DFT results

r2SCAN+rVV10 run on CsSeCN in Pnma finished: highest phonon frequency ω_max = 2107 cm-1, zone-center wavenumber ν_LO of the highest longitudinal mode = 2107 cm-1, phonon band center = 349 cm-1, Debye characteristic temperature from the first moment of the phonon spectrum = 670 K, width of the largest phonon bandgap = 1483 cm-1, zero-point vibrational energy (ZPVE) = 64.9 meV atom⁻¹
r2SCAN meta-GGA run on orthorhombic Tb2FeC4 (terbium iron carbide) in Ibam (remark: may be too low, without LO-TO splitting) finished: highest phonon frequency ω_max = 1334 cm-1
r2SCAN+U run on TiVO4 in C2/m finished: highest phonon frequency ω_max = 1032 cm-1, zone-center wavenumber ν_LO of the highest longitudinal mode = 1032 cm-1, phonon band center = 403 cm-1, Debye characteristic temperature from the first moment of the phonon spectrum = 773 K, width of the largest phonon bandgap = 52 cm-1, zero-point vibrational energy (ZPVE) = 74.9 meV atom⁻¹
r2SCAN meta-GGA run on orthorhombic sodium aluminum carbonate hydroxide (NaAl(CO3)(OH)2) in Imma finished: highest phonon frequency ω_max = 3470 cm-1, zone-center wavenumber ν_LO of the highest longitudinal mode = 3470 cm-1, phonon band center = 763 cm-1, Debye characteristic temperature from the first moment of the phonon spectrum = 1463 K, width of the largest phonon bandgap = 1718 cm-1, zero-point vibrational energy (ZPVE) = 141.9 meV atom⁻¹
r2SCAN+rVV10 run on orthorhombic AsBaMgSbSr in Cmc21 finished: highest phonon frequency ω_max = 261 cm-1, zone-center wavenumber ν_LO of the highest longitudinal mode = 261 cm-1, phonon band center = 126 cm-1, Debye characteristic temperature from the first moment of the phonon spectrum = 241 K, width of the largest phonon bandgap = 20 cm-1, zero-point vibrational energy (ZPVE) = 23.4 meV atom⁻¹
r2SCAN meta-GGA run on B2 TcTi finished: highest phonon frequency ω_max = 318 cm-1, phonon band center = 205 cm-1, Debye characteristic temperature from the first moment of the phonon spectrum = 392 K, width of the largest phonon bandgap = 0 cm-1, zero-point vibrational energy (ZPVE) = 38.0 meV atom⁻¹, specific heat at constant volume at 298 K = 0.314 kJ/(kg K)
r2SCAN+U run on monoclinic Ba3Zr2MoO9 (barium zirconium molybdenum oxide) in C2/m finished: highest phonon frequency ω_max = 795 cm-1, zone-center wavenumber ν_LO of the highest longitudinal mode = 785 cm-1, phonon band center = 291 cm-1, Debye characteristic temperature from the first moment of the phonon spectrum = 557 K, width of the largest phonon bandgap = 76 cm-1, zero-point vibrational energy (ZPVE) = 54.0 meV atom⁻¹
r2SCAN+rVV10 run on cubic IK3O in Pm-3m finished: highest phonon frequency ω_max = 319 cm-1, zone-center wavenumber ν_LO of the highest longitudinal mode = 314 cm-1, phonon band center = 130 cm-1, Debye characteristic temperature from the first moment of the phonon spectrum = 249 K, width of the largest phonon bandgap = 20 cm-1, zero-point vibrational energy (ZPVE) = 24.2 meV atom⁻¹
r2SCAN+rVV10 run on monoclinic MnZrSe4 (manganese zirconium selenide) in C2/m finished: highest phonon frequency ω_max = 267 cm-1, phonon band center = 148 cm-1, Debye characteristic temperature from the first moment of the phonon spectrum = 284 K, width of the largest phonon bandgap = 0 cm-1, zero-point vibrational energy (ZPVE) = 27.5 meV atom⁻¹, specific heat at constant volume at 298 K = 0.308 kJ/(kg K)
r2SCAN+U run on orthorhombic CrMnO8Sb2 in Cmmm finished: highest phonon frequency ω_max = 792 cm-1, zone-center wavenumber ν_LO of the highest longitudinal mode = 779 cm-1, phonon band center = 407 cm-1, Debye characteristic temperature from the first moment of the phonon spectrum = 782 K, width of the largest phonon bandgap = 18 cm-1, zero-point vibrational energy (ZPVE) = 75.8 meV atom⁻¹
r2SCAN meta-GGA run on monoclinic AgAsO5Sn in C2/c finished: highest phonon frequency ω_max = 895 cm-1, zone-center wavenumber ν_LO of the highest longitudinal mode = 879 cm-1, phonon band center = 358 cm-1, Debye characteristic temperature from the first moment of the phonon spectrum = 686 K, width of the largest phonon bandgap = 180 cm-1, zero-point vibrational energy (ZPVE) = 66.5 meV atom⁻¹
r2SCAN meta-GGA run on rhombohedral Mg2Sc3TiS8 (magnesium scandium titanium sulfide) in R-3m (remark: has imaginary modes; may be too low, without LO-TO splitting) finished: highest phonon frequency ω_max = 396 cm-1